Within PET-OMat-S (machine-learned potential), Ca2PdPtGe6 (space group Amm2) is found to have a θ_D from elastic constants of 198.8 K.

Zr4CN3 (space group No. 47) was studied in DFT (PBEsol), where its θ_D from elastic constants equals 698.5 K.

Within rev-vdW-DF2, Ag3TaSSe3 (space group No. 160) is found to have a θ_D from elastic constants of 138.2 K.

CsIBr2 (space group No. 166) was studied in PBEsol+D4, where its θ_D from elastic constants equals 118.7 K.

Within PET-OMAD-S (machine-learned potential), Ge2Sn3 (space group Imma) is found to have a θ_D from elastic constants of 212.4 K.

Within PET-OMat-S+D3(BJ) (machine-learned potential), Sr5MgN2Sb2 (space group No. 139) is found to have a θ_D from elastic constants of 335.1 K.

Within SG4, LaRhH6 (space group No. 166) is found to have a θ_D from elastic constants of 464.3 K.

Within DFT (r2SCAN), ScInAl2N4 (space group P2/m) is found to have a θ_D from elastic constants of 800.4 K.

Ti2CSi (space group No. 26) was studied in DFT (PBEsol), where its θ_D from elastic constants equals 771.8 K.

Within PBEsol+U+D3(BJ)-ATM, Li2ZnBr4 (space group P-42m) is found to have a θ_D from elastic constants of 153.9 K.

Within hybrid DFT (HSE06), TiPt2Cu (space group No. 139) is found to have a θ_D from elastic constants of 355.6 K.

Ba4P2ClBr (space group No. 10) was studied in DFT (PBEsol), where its θ_D from elastic constants equals 198.9 K.

Within DFT (PBEsol), Sr2YSbO6 (space group C2/m) is found to have a θ_D from elastic constants of 471.0 K.

Within DFT (r2SCAN), LiBrF4 (space group I-4) is found to have a θ_D from elastic constants of 174.0 K.

Within DFT (PBEsol), SrPtAuIn (space group No. 160) is found to have a θ_D from elastic constants of 186.4 K.

Within DFT (PBEsol), In4AlAs3Sb2 (space group No. 44) is found to have a θ_D from elastic constants of 232.2 K.

Y2TiNiCu2Al3 (space group No. 38) was studied in DFT (PBEsol), where its θ_D from elastic constants equals 307.7 K.

Within DFT (r2SCAN), KSnBr3 (space group R3c) is found to have a θ_D from elastic constants of 85.07 K.

Sc4ZnCd3Sn4 (space group No. 44) was studied in PET-MAD-S 1.6 (machine-learned potential), where its θ_D from elastic constants equals 249.9 K.

Ta3W5 (space group No. 65) was studied in DFT (PBEsol), where its θ_D from elastic constants equals 322.8 K.

Within DFT-LDA, RbScTe2 (space group No. 194) is found to have a θ_D from elastic constants of 213.4 K.

Ti2WIn (space group No. 123) was studied in hybrid DFT (HSE06), where its θ_D from elastic constants equals 357.1 K.

CaMgTe2 (space group No. 166) was studied in DFT (PBEsol), where its θ_D from elastic constants equals 260.2 K.

Within DFT (PBEsol), Li2YScSe4 (space group P2/m) is found to have a θ_D from elastic constants of 308.6 K.

SrAl2Se4 (space group P4/nbm) was studied in DFT (r2SCAN), where its θ_D from elastic constants equals 253.3 K.

BaMgSe2 (space group No. 194) was studied in HSE12+SOC, where its θ_D from elastic constants equals 243.1 K.

NaLa2TaS4O2 (space group P1) was studied in MACE-MPA-0+D3(BJ) (machine-learned potential) (remark: doubtful), where its θ_D from elastic constants equals 268.8 K.

Al2CO (space group R-3m) was studied in DFT (PBEsol), where its θ_D from elastic constants equals 940.5 K.

GaSc4N5 (space group I-4) was studied in HISS, where its θ_D from elastic constants equals 530.1 K.

Within hybrid DFT (HSE06), NbV2C (space group Cmcm) is found to have a θ_D from elastic constants of 697.3 K.

MgCu2SiS2Se2 (space group Fmm2) was studied in DFT (r2SCAN), where its θ_D from elastic constants equals 325.8 K.

Ba2Sr2CuPdO4Se2 (space group No. 119) was studied in MACE-MPA-0 (machine-learned potential), where its θ_D from elastic constants equals 258.9 K.